Calculated properties

| crystal | symmetry | case | method | remark | result |
|---|---|---|---|---|---|
| ordered Hf<sub>0.5</sub>Zr<sub>2.5</sub>Rh<sub>2</sub>Cu | I4mm, no. 107 | - | LDA | - | theoretical band-gap energy 0.00 eV |
| PdAuAgSn intermetallic | I-4m2, no. 119 | - | PET-OMat-S (machine-learned potential) | doubtful: it relaxed to a cell whose proportions differ from the given one's by over 8% | VRH shear modulus G 14.38 GPa; Young's modulus (Voigt–Reuss–Hill average) 41.23 GPa; elastic constant C<sub>11</sub> 142.1 GPa; elastic constant C<sub>12</sub> 65.33 GPa; elastic constant C<sub>13</sub> 101.6 GPa; elastic constant C<sub>33</sub> 106.0 GPa |
| ordered Mg<sub>0.5</sub>Hg<sub>0.5</sub>Te | P-4m2, no. 115 | biaxially strained by +0.5% in the (001) plane | r²SCAN | - | strain-induced change in total energy 0.210 meV/atom; direction-averaged in-plane stress σ<sub>ip</sub> (positive for tension) 0.191 GPa |
| ScPt<sub>2</sub>Al<sub>3</sub> intermetallic | P6/mmm, no. 191 | - | LDA | - | mean atomic volume 16.1 Å^3/atom |
| ordered ErP<sub>0.25</sub>Sb<sub>0.75</sub> | Cmmm, no. 65 | - | PBEsol | - | average DOS within approximately ±0.2 eV of the Fermi level 3.336 states/eV per atom; spin polarisation in the vicinity of the Fermi level -88.53 %; largest on-site spin moment 2.612 Bohr magnetons |
| BaCo<sub>2</sub>Sn<sub>2</sub> intermetallic | I4/mmm, no. 139 | - | HSE06 | doubtful: the cell isn't fully relaxed | average DOS within approximately ±0.2 eV of the Fermi level 0.475 states/eV per atom; spin polarisation in the vicinity of the Fermi level -30.65 %; largest on-site spin moment 2.372 Bohr magnetons |
| Ca<sub>2</sub>LiPSe | P4/mmm, no. 123 | - | PBEsol | - | E<sub>form</sub> -1.11 eV per atom |
| TaRuCoAl | P4mm | - | PET-OMat-S (machine-learned potential) | - | E<sub>form</sub> -0.50 eV per atom |